Calculated properties

- CoCr2Se4 (C2/m), (001) surface, 16.3 Å film: DFT-PBEsol mean distance to the nearest neighbour 2.398 Å, distance between the film's outermost nuclei 15.51 Å, shortest distance between two atoms 2.294 Å
- Y3Pt2Au3 (P31m): PBEsol+SOC density of states within about 0.4 eV of the Fermi level 0.564 states/eV per atom
- NiPd5GeSi2(010) (No. 38), film 11.3 angstroms in thickness: DFT-HSE06 density of states within about 0.2 eV of the Fermi level 0.192 states/eV per atom
- NaCl-type NpP, point defect Nb_{Np}, sublattice concentration 1/16: DFT (LDA) substitution energy -0.86 eV
- TlBeSbCl6 (No. 143): DFT-HSE06 (remark: doubtful: it includes the strain energy of another functional's geometry) formation energy -1.11 eV per atom
- ordered Mg0.75Zn0.25HfN2 (No. 5): DFT-PBEsol (remark: doubtful: it relaxed to a cell whose proportions differ from the given one's by over 8%) formation energy -1.30 eV per atom
- Hf2Se, slab cut parallel to the (0001) plane, approx. thickness 12 Å, Ti instead of the outermost Hf: r2SCAN+SOC work function 3.71 eV
- TiHfN (No. 156), point defect Ti_{Hf}⁰, 27-atom supercell, elemental reference states: DFT-r2SCAN formation energy -0.15 eV
- Al5GaP2As4 (No. 156), point defect V_{Al}⁰ (site 4 of 5), 48-atom supercell, elemental reference states: DFT (LDA) (remark: doubtful: it includes the strain energy of another functional's geometry) formation energy 4.71 eV
- AlMo2W (No. 225), point defect Hg_{Al}, 25% Hg-doped: DFT (LDA) density of states within about 0.4 eV of the Fermi level 0.805 states/eV per atom
- gillardite (H6Cu3NiO6Cl2): rMS-RPBEl largest spin moment on one atom 1.670 μB
- RbInPo (Cmcm), (001) surface, 11.0 Å film: DFT-r2SCAN electron affinity 2.76 eV
- RhCaSb2 (No. 129): DFT-HSE06 (remark: doubtful) density of states within about 0.2 eV of the Fermi level 0.469 states/eV per atom
- RuCr2V3(101) (No. 123), film 5.5 angstroms in thickness: DFT-HSE06 density of states within about 0.2 eV of the Fermi level 0.588 states/eV per atom
- Sc2S2BrI, sheet: r2SCAN+D3(BJ) calculated widest gap near the Fermi level 2.172 eV, calculated gap between filled and empty levels 2.172 eV
- corundum-type In2O3 (R-3c), (11-20) surface, 8.3 Å film: HISS calculated smallest direct gap 2.922 eV [observed: bulk In2O3 (cubic, Ia-3): band gap = 2.8 eV]